DFT (r2SCAN) predicts that P substituting for Mo at the coincidence interface of tetragonal MoSi2(110) with Si-terminated 3C-SiC(111) (most stable site, one solute atom per 0.71 nm², matched at 4:9 surface cells, rotated by 0.1°, SiC strained by -2% and -2.3%) (remark: an idealized interface, with no sites tried inside the SiC) has a closest P-Si separation at the solute atom of 2.18 angstrom, a Bader partial charge of the P impurity atom of -1.67 e, a Hirshfeld magnetic moment on the P solute atom of 0.00 μB and a Voronoi atomic volume of segregated P of 15.2 Å3.